Compound, Space group, System, Functional, Remark, Calculated energy band gap [eV]
monoclinic PdV5(110) surface, "C2/m, #12", d_slab = 11.4 Å, DFT-HSE06, -, 0.00
triclinic ordered LaTe0.25Se0.5S1.25, "P1, #1", -, DFT-r2SCAN, -, 0.83
triclinic InSO3H, "P-1, #2", -, DFT (LDA), -, 1.57
cubic CrMo, "Pm-3m, #221", -, DFT-HSE06, -, 0.00
MnAsS4, C2/m, -, HSEsol, -, 0.00
cubic Bi2Ni(001) surface, "Pa-3, #205", d_slab = 9.7 Å, HISS, -, 0.00
monoclinic Al3CuCo3, "Cm, #8", -, DFT-HSE06, -, 0.00
tetragonal Pd3VTi4, "P4/mmm, #123", -, DFT-PBEsol, -, 0.00
trigonal Ag3Sc2YS6, "P31m, #157", -, DFT-HSE06, -, 2.84
CsNaHgF6, P312, -, DFT-HSE06, "doubtful: the cells may differ in a second way, such as a distortion that only some of them made, so their differences needn't come from the stated change", 0.00
orthorhombic Nb5Ti(100) surface, "Cmmm, #65", d_slab = 9.2 Å, DFT-r2SCAN, -, 0.00
tetragonal NbZr4N4(100) surface, "I4/m, #87", d_slab = 7.1 Å, DFT-HSE06, -, 0.00